Simulation summary

Within r2SCAN, Ir5 Nb2 Ta2 in Immm, orthorhombic (remark: doubtful: the cells may differ in a second way, such as a distortion that only some of them made, so their differences needn't come from the stated change) is found to have a lattice parameter a of 3.923 Å, a unit-cell parameter b of 8.359 Å and a unit cell dimension c of 8.688 Å. Niobium incorporated on the tantalum sublattice in O2 Ta1 in I4_1/a, tetragonal (sublattice concentration 1/8) was studied in r2SCAN, where its lattice parameter a equals 9.689 Å, its unit cell dimension c equals 5.963 Å, its average nearest-neighbor distance at the 6-coordinate dopant site equals 2.089 Å and its per-atom volume change ΔV/V0 equals 0.052 %. A (101) film of W2Cr (about 12 Å thick ({310} on the underlying cubic axes)) was studied in PBEsol, where its lattice parameter a equals 3.057 Å, its unit-cell parameter b equals 9.650 Å, its average nearest-neighbour interatomic distance equals 2.539 Å and its height difference Δz between the highest and lowest atoms equals 10.32 Å. V4Mo3 in R-3m was studied in r2SCAN, where its lattice parameter a equals 4.288 Å and its unit cell dimension c equals 18.68 Å.